Computed values

Calculations on the AuY5Se4 (100) surface in I4/m, #87 (4.5 Å film) with r²SCAN yield an E_vac − EF of 2.8 eV.
Calculations on the Ga3Pd2Y3Ge (10-10) surface in P-62m, #189 (19.1 Å film) with r²SCAN yield an E_vac − EF of 3.2 eV.
With r²SCAN+rVV10+SOC, we obtain for the Al4GaIr (010) surface in I41/amd, #141 (8.4 Å film) an E_vac − EF of 4.6 eV.
Calculations on the Al2Pd8Sb (100) surface in C2/m, #12 (13.2 Å film) with optB88-vdW yield an E_vac − EF of 4.6 eV.
With HSE12s+SOC, we obtain for a (110) thin film of InPt2Sc (about 7 Å thick, with Sn for the outermost In) (remark: doubtful) an E_vac − EF of 4.3 eV.
With PBEsol, we obtain for the (100) surface of NdNi2Ge2 in I4/mmm (8.1 Å film) an E_vac − EF of 4.0 eV.
With r²SCAN, we obtain for the Pd3MoHf4 (110) surface in P4/mmm, #123 (11.5 Å film) an E_vac − EF of 4.1 eV.
With PBEsol, we obtain for the AlIn2 (010) surface in Fddd, #70 (4.8 Å film) an E_vac − EF of 4.3 eV.